Simulation summary

Zr2VAl3 (R-3m), +2.4% uniaxial strain along [0001]
functional: LDA
density of states N(E) averaged over approximately EF ± 0.2 eV: 1.065 states/eV per atom
maximum atom-resolved spin moment: 0.009 μB
degree of spin polarisation around EF: -4.63 %

PtAg3 (Pm-3m), biaxially strained by +2% in the (111) plane
functional: HSE06
density of states N(E) averaged over approximately EF ± 0.2 eV: 0.243 states/eV per atom
ΔE vs. the undeformed cell: 7.556 meV atom⁻¹
mean in-plane stress σ∥ (positive = tensile): 3.594 GPa

WCu4 (I4/m)
functional: r2SCAN+SOC
density of states N(E) averaged over approximately EF ± 0.2 eV: 0.631 states/eV per atom

Ti2Pd2NiCuZn2 (P-4m2)
functional: PBEsol
density of states N(E) averaged over approximately EF ± 0.2 eV: 0.771 states/eV per atom
polycrystalline shear modulus in the Voigt-Reuss-Hill approximation: 39.41 GPa
Hill-averaged Young's modulus: 109.6 GPa
second-order elastic constant C11: 251.8 GPa
second-order elastic constant C12: 90.24 GPa
second-order elastic constant C13: 158.8 GPa

Hf2PdSi2 (Immm), at p = 1.5 GPa
functional: r2SCAN-L
density of states N(E) averaged over approximately EF ± 0.2 eV: 0.529 states/eV per atom

MgMn4Sn (F-43m)
functional: PBEsol
density of states N(E) averaged over approximately EF ± 0.2 eV: 1.289 states/eV per atom
polycrystalline shear modulus in the Voigt-Reuss-Hill approximation: 72.25 GPa
Hill-averaged Young's modulus: 192.3 GPa
second-order elastic constant C11: 269.6 GPa
second-order elastic constant C12: 149.8 GPa
second-order elastic constant C44: 81.91 GPa

SrCaAuAg (Amm2)
functional: r2SCAN
density of states N(E) averaged over approximately EF ± 0.2 eV: 0.582 states/eV per atom
average Fermi velocity: 4.972 10⁵ m/s
Drude plasma energy ħω_p averaged over directions: 4.347 eV
⟨ρλ⟩ (orientational average): 16.05 10⁻¹⁶ Ω m²

Hf2ZrVN4 (Pmmm), in the Hf2ZrTiN4 lattice
functional: PBEsol
density of states N(E) averaged over approximately EF ± 0.2 eV: 0.445 states/eV per atom
degree of spin polarisation around EF: 19.38 %
maximum atom-resolved spin moment: 1.183 μB

W3As4 (I4/mmm)
functional: r2SCAN
density of states N(E) averaged over approximately EF ± 0.2 eV: 0.522 states/eV per atom

RuAl5 (P4/mmm)
functional: r2SCAN
density of states N(E) averaged over approximately EF ± 0.2 eV: 0.273 states/eV per atom
Drude plasma energy ħω_p averaged over directions: 6.375 eV
basal-plane Drude plasma energy ħω_p: 6.888 eV
c-axis unscreened plasma energy: 5.197 eV
⟨ρλ⟩ (orientational average): 12.43 10⁻¹⁶ Ω m²
product of resistivity and electron mean free path in the ab plane: 11.10 10⁻¹⁶ Ω m²

Zr2CS MAX phase (P63/mmc), +1.5% biaxial strain in the (10-10) plane
functional: revTPSS
density of states N(E) averaged over approximately EF ± 0.2 eV: 0.213 states/eV per atom

ZrGaAl2 (I4/mmm)
functional: PBEsol
density of states N(E) averaged over approximately EF ± 0.2 eV: 0.310 states/eV per atom
average Fermi velocity: 6.668 10⁵ m/s

Sr2ZnSi3 (Cm)
functional: r2SCAN
density of states N(E) averaged over approximately EF ± 0.2 eV: 0.209 states/eV per atom

LaAuGa2 (R-3m), biaxially strained by -1.5% in the (0001) plane
functional: WC
density of states N(E) averaged over approximately EF ± 0.2 eV: 0.505 states/eV per atom
average Fermi velocity: 5.418 10⁵ m/s

TiNbMoSi (P4mm)
functional: PBEsol
density of states N(E) averaged over approximately EF ± 0.2 eV: 0.783 states/eV per atom
average Fermi velocity: 3.295 10⁵ m/s
polycrystalline shear modulus in the Voigt-Reuss-Hill approximation: 86.29 GPa
Hill-averaged Young's modulus: 225.3 GPa
second-order elastic constant C11: 278.7 GPa
second-order elastic constant C12: 162.0 GPa

La2RhSe (R-3m)
functional: r2SCAN
density of states N(E) averaged over approximately EF ± 0.2 eV: 0.610 states/eV per atom
average Fermi velocity: 4.064 10⁵ m/s
Drude plasma energy ħω_p averaged over directions: 3.564 eV
basal-plane Drude plasma energy ħω_p: 3.496 eV
c-axis unscreened plasma energy: 3.695 eV
⟨ρλ⟩ (orientational average): 18.49 10⁻¹⁶ Ω m²

GeSe (Cmcm)
functional: LDA
density of states N(E) averaged over approximately EF ± 0.2 eV: 0.125 states/eV per atom

ZrNi2Si2 (I4/mmm), (001) in-plane biaxial strain of +2.4%, no out-of-plane cell relaxation
functional: LDA
density of states N(E) averaged over approximately EF ± 0.2 eV: 0.545 states/eV per atom
ΔE vs. the undeformed cell: 18.25 meV atom⁻¹
mean in-plane stress σ∥ (positive = tensile): 8.759 GPa

NbTi2InB (P4/mmm)
functional: PBEsol
density of states N(E) averaged over approximately EF ± 0.2 eV: 0.750 states/eV per atom
polycrystalline shear modulus in the Voigt-Reuss-Hill approximation: 82.94 GPa
Hill-averaged Young's modulus: 209.7 GPa
second-order elastic constant C11: 291.9 GPa
second-order elastic constant C12: 66.07 GPa
second-order elastic constant C13: 73.24 GPa

RbCd5 (P6/mmm)
functional: PBEsol
density of states N(E) averaged over approximately EF ± 0.2 eV: 0.424 states/eV per atom
polycrystalline shear modulus in the Voigt-Reuss-Hill approximation: 13.68 GPa
Hill-averaged Young's modulus: 36.08 GPa
second-order elastic constant C11: 42.32 GPa
second-order elastic constant C12: 23.11 GPa
second-order elastic constant C13: 24.68 GPa

Fe2IrZn (P4/mmm)
functional: LDA
density of states N(E) averaged over approximately EF ± 0.2 eV: 0.692 states/eV per atom
average Fermi velocity: 3.783 10⁵ m/s
degree of spin polarisation around EF: -26.60 %
maximum atom-resolved spin moment: 2.712 μB

PdIn (Pm-3m), ε_[111] = +2.25%, uniaxial
functional: PBEsol
density of states N(E) averaged over approximately EF ± 0.2 eV: 0.355 states/eV per atom
average Fermi velocity: 9.882 10⁵ m/s
ΔE vs. the undeformed cell: 3.646 meV atom⁻¹
uniaxial tensile stress (negative in compression): 3.098 GPa

Mg3Sc3Cu2 (P-62m)
functional: optB88-vdW
density of states N(E) averaged over approximately EF ± 0.2 eV: 0.995 states/eV per atom

Al4N3Sb (Pmm2)
functional: LDA
density of states N(E) averaged over approximately EF ± 0.2 eV: 0.130 states/eV per atom

L12-ordered Fe3Pt, biaxially strained by +2.4% in the (110) plane
functional: r2SCAN
density of states N(E) averaged over approximately EF ± 0.2 eV: 0.679 states/eV per atom
average Fermi velocity: 3.723 10⁵ m/s
degree of spin polarisation around EF: -69.67 %
maximum atom-resolved spin moment: 3.117 μB
ΔE vs. the undeformed cell: -4.006 meV atom⁻¹
mean in-plane stress σ∥ (positive = tensile): 1.692 GPa
measured: unstrained Fe3Pt (Cu3Au type, Pm-3m): ordered moment = 2.7 μB (for Fe, 4.2 K, atomically ordered)

Pb3Be2S5 (R-3m)
functional: rMS-RPBEl
density of states N(E) averaged over approximately EF ± 0.2 eV: 0.081 states/eV per atom

LaPt4Pd (P-6m2)
functional: HSE06
density of states N(E) averaged over approximately EF ± 0.2 eV: 0.529 states/eV per atom

Sr2MgAu (Amm2)
functional: PBEsol
density of states N(E) averaged over approximately EF ± 0.2 eV: 0.668 states/eV per atom
average Fermi velocity: 4.077 10⁵ m/s
polycrystalline shear modulus in the Voigt-Reuss-Hill approximation: 10.95 GPa
Hill-averaged Young's modulus: 29.11 GPa
Drude plasma energy ħω_p averaged over directions: 3.513 eV
⟨ρλ⟩ (orientational average): 22.07 10⁻¹⁶ Ω m²

RuB2 (Pmmn), -0.5% biaxial strain in the (010) plane
functional: HSE12
density of states N(E) averaged over approximately EF ± 0.2 eV: 0.103 states/eV per atom

LuAuSi (P6_3mc), in the LaAuSi lattice
functional: OFR2
density of states N(E) averaged over approximately EF ± 0.2 eV: 0.431 states/eV per atom

Ti4NbCu3 (P4/mmm)
functional: PBEsol
remark: doubtful
density of states N(E) averaged over approximately EF ± 0.2 eV: 1.148 states/eV per atom

Mg2Pd3As (R-3m)
functional: PBEsol
density of states N(E) averaged over approximately EF ± 0.2 eV: 0.506 states/eV per atom
polycrystalline shear modulus in the Voigt-Reuss-Hill approximation: 44.68 GPa
Hill-averaged Young's modulus: 119.7 GPa
second-order elastic constant C11: 182.2 GPa
second-order elastic constant C12: 90.77 GPa
second-order elastic constant C13: 87.25 GPa